{"formula": "adsorbed MoO on Si-terminated Mo₅Si₃(110)", "xc": "RPBE//rev-vdW-DF2", "remark": "the same calculation in rev-vdW-DF2 missed its lab check", "formation energy (against Mo(s), H2O(g) and H2(g)) [eV]": 0.17}